cubic Cu₃SbTe₄ in No. 215, (111)-oriented surface, slab: large | the study of adsorption in BEEF-vdW (on RPBE's structures) | BEEF-vdW ensemble spread of the H* binding energy: 0.08 eV | BEEF-vdW uncertainty in the adsorption energy of CO: 0.12 eV | BEEF-vdW error estimate for the adsorption energy of H relative to that of CO: 0.13 eV
monoclinic lithium tantalum nitride Li₇Ta₁₁N₁₆ in No. 10, (001)-oriented surface, slab: large | the study of adsorption in BEEF-vdW (on RPBE's structures) | BEEF-vdW ensemble spread of the H* binding energy: 0.18 eV
tetragonal Fe2B in I4/mcm, (211) surface, slab: large | the study of adsorption in BEEF-vdW (on RPBE's structures) | BEEF-vdW ensemble spread of the H* binding energy: 0.08 eV
orthorhombic ruthenium monosilicide in No. 62, (011)-oriented surface | the study of adsorption in BEEF-vdW (on RPBE's structures) | BEEF-vdW ensemble spread of the H* binding energy: 0.11 eV